| compound | symmetry | system | method | quadrupole coupling eQVzz/h of ⁶⁹Ga [MHz] | field-gradient asymmetry η | net spin on the atom (in its Voronoi cell) [electrons] | net s spin on the atom (in its PAW sphere) [electrons] | net p spin on the atom (in its PAW sphere) [electrons] | net d spin on the atom (in its PAW sphere) [electrons] |
|---|---|---|---|---|---|---|---|---|---|
| wurtzite GaN | P63mc, #186 | Cd_Ga-Sc_Ga associate, charge 0, spin 1/2, about Cs symmetry, nucleus: Ga with 4 N at 1.93 to 1.95 Å, 1.95 Å from the atom with the most spin | HSE06 | 14.9 | 0.22 | -0.006 | -0.005 | -0.009 | 0.007 |